Computed values

[r²SCAN+rVV10 shifted to the HSE06 gap] C18H12BrNO3 (space group P1, no. 1): threshold energy for direct absorption of 1 per micrometer = 3.28 eV, calculated energy difference ΔE (absorption onset minus band gap) = 0.04 eV, threshold energy for direct absorption of 10 per micrometer = 3.99 eV, linear absorption coefficient (direct transitions, 589 nm) = 0.00 per μm, ideal solar cell efficiency for a 0.5 μm thick absorber with direct absorption only = 1.3 %
[r²SCAN+U shifted to the HSE06 gap] Na2SrMnV2O8 (space group P21/c, no. 14): threshold energy for direct absorption of 1 per micrometer = 3.53 eV, calculated energy difference ΔE (absorption onset minus band gap) = 0.17 eV, threshold energy for direct absorption of 10 per micrometer = 3.67 eV, linear absorption coefficient (direct transitions, 589 nm) = 0.00 per μm, ideal solar cell efficiency for a 0.5 μm thick absorber with direct absorption only = 1.2 %
[r²SCAN+rVV10 shifted to the HSE06 gap] C15H13FN2S (space group P-1, no. 2): threshold energy for direct absorption of 1 per micrometer = 3.64 eV, calculated energy difference ΔE (absorption onset minus band gap) = 0.04 eV, threshold energy for direct absorption of 10 per micrometer = 3.77 eV, linear absorption coefficient (direct transitions, 589 nm) = 0.00 per μm, ideal solar cell efficiency for a 0.5 μm thick absorber with direct absorption only = 0.8 %
[r²SCAN+U shifted to the HSE06 gap] LiFeGe2O6 (space group C2/c, no. 15): threshold energy for direct absorption of 1 per micrometer = 4.15 eV, calculated energy difference ΔE (absorption onset minus band gap) = 0.15 eV, threshold energy for direct absorption of 10 per micrometer = 4.63 eV, linear absorption coefficient (direct transitions, 589 nm) = 0.00 per μm, ideal solar cell efficiency for a 0.5 μm thick absorber with direct absorption only = 0.0 %